DFT results

Calculations on a C atom (in C6H17N2OZr; bonded to 2 H, N and C; one of 2 alike) of the adsorbed product of the step O-Zr(NEtMe)3* + H2O → O-Zr(NEtMe)2(OH)* + HNEtMe (earlier: Zr(NEtMe)4 binds at O-H and loses NEtMe as HNEtMe) on (101) surface of α-cristobalite SiO₂ with a single-silanol density of 4.9 nm⁻² (0.61 nm⁻² coverage) with PBEsol ΔSCF on r2SCAN+rVV10 geometries (remark: its lab check passed, but had no case like this; the product may have lower forms) yield an EB(C 1s) (adsorbate-free surface E_vac = 0, calibrated to one experimental line) of 290.64 eV.

With HSE06 ΔSCF on r2SCAN+rVV10 geometries, we obtain for a C atom (in C5H2F6O2; bonded to O and 2 C, and to Si of the surface) of reacted hexafluoroacetylacetone (enol) (inserted into a surface Si-Si bond) on Si(100)-2×1 surface saturated with H–Si–Si–OH dimers, all oriented the same way within a row (0.85 nm⁻² coverage) (remark: its lab check passed, but had no case like this; other products may be lower) an EB(C 1s) (adsorbate-free surface E_vac = 0, calibrated to one experimental line) of 291.42 eV.

With PBEsol ΔSCF on r2SCAN+rVV10 geometries, we obtain for a C atom (in C4H10Al; bonded to 3 H and C; one of 2 alike) of reacted AlEt3 (split into C4H10Al (on Ni) and C2H5 (on Si)) on bare NiSi(010), in the setting Pnma, whose b is the shortest axis (coverage 0.89 per nm²) (remark: its lab check passed, but had no case like this; the thin slab distorts; the surface is metastable, as it has a lower form; other products may be lower) a C 1s BE (vs. EF, one-point calibration to experiment) of 284.50 eV.

With HSE06 ΔSCF on r2SCAN+rVV10 geometries, we obtain for a C atom (in C6H17HfN2O; bonded to 3 H and C; one of 2 alike) of the adsorbed product of the step O-Hf(NEtMe)3* + H2O → O-Hf(NEtMe)2(OH)* + HNEtMe (earlier: Hf(NEtMe)4 binds at O-H and loses NEtMe as HNEtMe) on hydroxylated α-Al₂O₃ (0001) facet with bridge-bonded OH at a surface concentration of 15.3/nm² (0.73 nm⁻² coverage) (remark: its lab check passed, but had no case like this; the product may have lower forms) an EB(C 1s) (adsorbate-free surface E_vac = 0, calibrated to one experimental line) of 288.77 eV.